First-principles data

Within r2SCAN+rVV10, an m-Hf₀.₅Zr₀.₅O₂ (011) slab in vacuum (P21/c, 8 cation layers) (Hf and Zr in alternate planes, with 2 × (O replaced by 2 F) on each face per 38 Å² cell) (remark: not checked against measurements) is found to have a mean cation q_Bader (cation layer 1 from the surface, two-face average) of 2.72 e, a mean cation q_Bader (cation layer 2 from the surface, two-face average) of 2.68 e, a mean cation q_Bader (cation layer 3 from the surface, two-face average) of 2.66 e and a mean cation q_Bader (cation layer 4 from the surface, two-face average) of 2.66 e.

CH3 adsorbed on bare W(110) (coverage 0.88 per nm², intact) was studied in r2SCAN+rVV10, where its shortest bond length between an C atom of the adsorbate and an W atom of the surface equals 2.27 angstrom, its shortest bond length between an H atom of the adsorbate and an W atom of the surface equals 2.21 angstrom and its largest C-H bond length change upon adsorption equals 0.046 angstrom.

The reaction Ge2H6(g) → GeH3* + GeH3* (dissociative adsorption; the two halves go to facing atoms of two dimer rows) at whichever two nearby dimer atoms give the lowest path (bare Si and bare Si) on adsorbate-free Si(001)-(2×1) strained biaxially by +1.5% in the surface plane (2.44 nm² cell) was studied in rev-vdW-DF2//r2SCAN+rVV10 (remark: r2SCAN+rVV10 missed its lab check on barriers; a barrierless path may exist; a spin crossing wasn't calculated; the path was followed in a higher electronic state), where its forward reaction barrier from the adsorbed state equals 0.41 eV, its saddle-point energy relative to the separated reactants equals -0.08 eV, its activation energy for the back reaction equals 1.89 eV and its maximum uphill energy along the reaction pathway, from any state to any later one equals 0.41 eV.

h-BN-like layered hexagonal ZnO (layers held flat) (clamped to the wurtzite phase's (0001) plane at -1% biaxial strain) was studied in r2SCAN+rVV10 (remark: not checked against measurements), where its unit-cell dimension a equals 3.193 angstrom and its unit-cell edge c equals 4.905 angstrom.

gaseous Ir(PH3) (name: (phosphine)iridium) was studied in ωB97M-V without VV10//ωB97X-D3(BJ) (remark: not checked against measurements), where its rotationally averaged electronic polarisability in the static limit equals 11.3 Å3.

Within r2SCAN-D4//ωB97X-D3(BJ), the gas-phase electron-impact dissociative ionization e + SiF₂ClI → SiF₂Cl⁺ + I + 2e (remark: not checked against measurements) is found to have a 0 K thermochemical threshold energy of 11.89 eV.

the gas-phase reaction Y(OMe)3 → YH(OMe)2 + HCHO was studied in CCSD(T)//PBE0-D3(BJ) (remark: not checked against measurements; the saddle lies below the separated products), where its H_TS − H_reactants at 298 K, single step equals 178.2 kJ mol⁻¹.

One impact of a neutral 50 eV Ar atom on rearranged form of amorphous SiO2 with F (incident along the normal, aimed at a point 0.1 Å from the middle of the widest gap between the top atoms, on a line that passes 1.84 Å from F 0.5 Å below the top and 1.56 Å from O 1.2 Å below the top, slab at 0 K, at the moment of the greatest force on the projectile) was studied in r2SCAN (remark: not checked against measurements; one trajectory, not a mean; a learned potential made the glass), where its potential energy V (zero for the slab at rest with the projectile far away) equals 20.74 eV.